Simulation summary

Crystal & Case & Functional & Remark & E_f [eV] \\
\hline
luzonite-type In₀.₂₅Ga₀.₇₅As & neutral As interstitial, 32-atom simulation cell, with respect to the elemental phases & r2SCAN+D3(BJ)-ATM & doubtful: it includes the strain energy of another functional's geometry & 3.14 \\